DFT results

Task: estimate the RPBE//rev-vdW-DF2 result for AlCl2/Mo(321) (remark: the same calculation in rev-vdW-DF2 missed its lab check; some starts fell apart, so it may be short-lived).
Answer: ΔE_f (vs. Al(s), HCl(g), H2(g)) -3.86 eV

Q: What does harmonic transition-state theory on RPBE//rev-vdW-DF2 give for CH3I_ads → CH3_ads + I_ads on silicon-terminated Mo3Si(110)?
A: The log10(k_f/s⁻¹) at 200 °C is 3.5, the log10(k_f/s⁻¹) at 300 °C is 5.1, the log10(k_f/s⁻¹) at 400 °C is 6.2, the log10 of the reverse rate constant in s⁻¹ at 300 °C, per site at unit coverages is -5.1 and the common logarithm of the reaction probability per molecule striking the surface from the gas at 300 °C is -9.4.

Task: estimate the ωB97M-V//ωB97X-D3(BJ) result for the process SeCl(g) + e⁻ → Se⁺(g) + Cl(g) + 2e⁻ (remark: not checked against measurements).
Answer: 0 K thermochemical threshold energy 12.43 eV

Task: estimate the r2SCAN+rVV10 result for polar orthorhombic (Pca21) ZrO2 with La on 6.25% of the cation sites, Gd on 6.25% of the cation sites and compensating vacancies on 3.12% of the O sites (stress-free, one quasi-random Zr28La2Gd2O62 cell) (remark: not checked against measurements; the polar phase is strongly distorted; uncertain, as one strain is very soft).
Answer: Hill bulk modulus, B_H 192 GPa and Hill shear modulus, G_H 70 GPa

Task: estimate the TASK on r2SCAN+rVV10 geometries result for a tetragonal BaTiO3(001) film (space group P4mm) between two short-circuited SrO-terminated SrRuO3(001) electrodes (17 cation planes thick, ending in TiO2, cubic perovskite SrRuO3 strained to fit the film, abrupt single-domain model, with Zr in place of all the outermost cations at its top interface, polarized toward the top interface) (remark: not checked against measurements).
Answer: top-interface n-type SBH change from its stoichiometric value 0.32 eV

Task: estimate the optB88-vdW//r2SCAN+rVV10 result for the reaction HfCp(NMe2)3 → Hf(C5H5)(NMe2)2* + NMe2* (HfCp(NMe2)3 = (cyclopentadienyl)tris(dimethylamido)hafnium) at a full inhibitor layer of 1-hexyne (bound by BuCCH → C6H9* + ½ H2; 5.4 per nm²) on bare W(110) (1.48 nm² cell) (remark: not checked against measurements; from a constrained structure, not a true saddle).
Answer: ΔE_TS (vs. separated reactants) 9.10 eV, ΔE‡ (from the adsorbed state) 9.93 eV and shift of the transition-state energy by the inhibitor, inhibited less uninhibited surface, each at its best site 11.33 eV

Task: estimate the r2SCAN+rVV10 result for w-GaN:Gd with Gd at 16.7% of cation sites ((0001) film with ε_xx = ε_yy = -1% in the film plane, one Ga40Gd8N48 SQS supercell, all dipoles reversed together via the layered hexagonal structure) (remark: 4f levels left out).
Answer: volume per cation site at the transition state 24.67 Å^3, c/a ratio in the transition-state geometry 1.649 and theoretical E_g (at the transition state) 2.04 eV

Task: estimate the ωB97X-D3(BJ) result for gaseous Rh(SiH3)(CO)4⁻ (doublet, anion of: tetracarbonyl(silyl)rhodium).
Answer: zero-point energy 1.481 eV

Q: What does DFT-HSE06 give for cubic SrPb3 (Pm-3m) (r2SCAN-relaxed structure) (remark: the lattice has imaginary phonons at 295 K in one or more functionals)?
A: The areal ballistic conductance for transport normal to the (001) plane is 0.293 ×10¹⁵ S/m², the areal ballistic conductance for transport normal to the (110) plane is 0.305 ×10¹⁵ S/m² and the areal ballistic conductance for transport normal to the (111) plane is 0.302 ×10¹⁵ S/m².

Q: What does B2GP-PLYP-D3(BJ)//ωB97X-D3(BJ) give for the gas-phase dissociative electron attachment e⁻ + B(O)Me → BO + CH3⁻ (remark: not checked against measurements)?
A: The 0 K thermochemical threshold energy is 4.89 eV.

Task: estimate the ωB97X-D3(BJ) result for gaseous GaMe2(dmae) (name: (2-dimethylaminoethoxo)dimethylgallium).
Answer: zero-point energy 5.951 eV

Q: What does r2SCAN-D4//ωB97X-D3(BJ) give for the removal of OH from gaseous TiCl2(OH)2 to leave TiCl2(OH) (remark: not checked against measurements)?
A: The dissociation energy at 0 K is 4.59 eV.